Simulation summary

YIn5I8 [C2] was studied in r2SCAN+rVV10, where its Bader partial charge averaged over Y sites equals 1.97 e, its Bader partial charge averaged over In sites equals 0.64 e and its Bader partial charge averaged over I sites equals -0.65 e.
HoRu2P2 [I4/mmm] was studied in DFT-r2SCAN, where its Bader partial charge averaged over Ho sites equals 1.68 e, its Bader partial charge averaged over Ru sites equals -0.33 e and its Bader partial charge averaged over P sites equals -0.51 e.
CH10BN3 [I41/amd] was studied in r2SCAN+rVV10, where its Bader partial charge averaged over C sites equals 1.87 e, its Bader partial charge averaged over H sites equals 0.03 e, its Bader partial charge averaged over B sites equals 1.77 e and its Bader partial charge averaged over N sites equals -1.31 e.
Within DFT-r2SCAN, K2Sr(SO4)2 [R-3m] is found to have a Bader partial charge averaged over K sites of 0.89 e, a Bader partial charge averaged over Sr sites of 1.72 e, a Bader partial charge averaged over S sites of 4.07 e and a Bader partial charge averaged over O sites of -1.45 e.